formula	symmetry	case	method	remark	result
FeCo5	Cmmm	(010) surface, 21.0 Å film	r²SCAN	-	density of states within about 0.2 eV of the Fermi level 0.608 states/eV per atom; spin polarisation near the Fermi level -64.15 %; largest spin moment on one atom 2.955 μB
Rh-Pt compound RhPt₄	No. 166	-	PET-OMAD-S (machine-learned potential)	-	volume 14.7 Å³ per atom
WMoS3Te	R3m	neutral S vacancy (site 3 of 3), 24-atom cell, from the pure elements	HSE	doubtful: it includes the strain energy of another functional's geometry	formation energy 3.62 eV
barium ytterbium rhenium oxide Ba₂YbReO₆	No. 225	neutral ytterbium vacancy defect, calculated in a cell of 40 atoms	HSE	-	density of states within about 0.4 eV of the Fermi level 0.223 states/eV per atom
tantalum vanadium carbide Ta₃V₂C₅	No. 12	(100) surface plane, slab thickness = 8.9 Å	GGA-PBEsol	-	work function 4.23 eV
ordered Sn₀.₅Si₀.₅O₂	No. 186	-	r²SCAN	-	mean electron effective mass 0.51 electron masses
niobium nickel silicide NbNiSi₂	No. 129	-	GGA-PBEsol	-	net magnetic moment 0.05 μB per atom
Ba-Rh-Al compound BaRhAl₆	No. 123	-	r2SCAN+SOC	-	density of states within about 0.4 eV of the Fermi level 0.363 states/eV per atom
ordered Mg₀.₅Cd₀.₅Te	No. 8	(010) surface plane, slab thickness = 4.6 Å	HSE	-	calculated smallest direct gap 3.189 eV
potassium zinc phosphide KZn₄P₃	No. 166	copper substituting for zinc (4-fold site), sublattice concentration 1/16	HSE	doubtful: it includes the strain energy of another functional's geometry	substitution energy 0.70 eV
Mn3Si	Pmmn	(001) surface, 4.2 Å film	r²SCAN	doubtful: the cells may differ in a second way, such as a distortion that only some of them made, so their differences needn't come from the stated change	work function 4.62 eV
Ba₂AuO₂I	No. 166	(112̄0) surface plane, slab thickness = 8.7 Å	sX-LDA	-	electron affinity 1.67 eV